Computed values

At the r2SCAN+rVV10 level, a two-dimensional structure of aluminium chloride (AlCl3) (R-3) (2 ML) shows an electron effective mass of 1.38 m_e.
According to DFT (r2SCAN), Tl<sub>2</sub>InN<sub>3</sub>O<sub>6</sub> (C2, No. 5) has an electron effective mass of 1.07 m_e.
According to rVV10, an isolated sheet of InRhF<sub>6</sub> (C2/m, No. 12) (2-layer slab) has an electron effective mass of 1.62 m_e.
According to SCAN, a sheet of Sn4SSe7 (Cm) (1 layer) (remark: doubtful) has an electron effective mass of 0.33 m_e.